DFT results

crystal	method	shortest interatomic distance across the interface [Å]
Fd-3m C(110) on I23 Bi12GeO20(110)	r2SCAN+rVV10	1.36